Simulation summary

1. prereaction complex for gas-phase formation of Ni(CH3O)Cl and HCl from NiCl2 and CH3OH by protonolysis, triplet spin state: ωB97X-D3(BJ) r(Ni–Cl) of the scissile bond 2.14 Å, Ni-Cl Mayer bond order (bond broken by the reaction) 0.96, r(H–O) of the scissile bond 0.97 Å, H-O Mayer bond order (bond broken by the reaction) 0.94, Ni-O internuclear distance for the bond formed in going from reactants to products 2.02 Å, Mayer bond order of the new Ni–O bond made by the reaction 0.35
2. gaseous NiCl2(OH2): PBE0-D3(BJ) Ni-Cl bond distance, center to ligand 2.115 Å, Ni-O bond distance, center to ligand 2.021 Å, partial charge on the central Ni from IAO population analysis 1.18 e, q(Ni) of the central atom from Bader analysis 1.14 e